Computed values

Mn-substituted 3C-SiC (F-43m) at a doping level of 1.5×10²¹ atoms/cm³ (3.12% of Si lattice positions), periodically repeated neutral dopants, lattice constants fixed at the undoped r2SCAN values, no SOC | TASK on r2SCAN geometries (remark: not checked against measurements) | computed mean energy of the 2nd-lowest majority-channel Mn d in-gap level relative to the valence band top: 1.52 eV | computed bottom of the second-lowest majority-spin Mn d level in the gap (above the valence band edge): 1.46 eV | computed top of the second-lowest majority-spin Mn d level in the gap (above the valence band edge): 1.59 eV | filling of the second-lowest in-gap Mn d level (majority spin): 2.0 % | share on Mn of the second-lowest majority-spin Mn d level in the gap: 42 %
Mn-doped InGaZnO₄ (R3m, 11.1% of In sites substituted, 1.4×10²¹ cm⁻³), periodically doped crystal, Ga and Zn segregated by layer, neutral dopants, cell held at the pristine r2SCAN size and shape, no spin-orbit interaction | TASK on r2SCAN geometries (remark: not checked against measurements) | computed mean energy of the 2nd-lowest majority-channel Mn d in-gap level relative to the valence band top: 1.79 eV | computed bottom of the second-lowest majority-spin Mn d level in the gap (above the valence band edge): 1.78 eV | computed top of the second-lowest majority-spin Mn d level in the gap (above the valence band edge): 1.82 eV | filling of the second-lowest in-gap Mn d level (majority spin): 0.0 % | share on Mn of the second-lowest majority-spin Mn d level in the gap: 57 %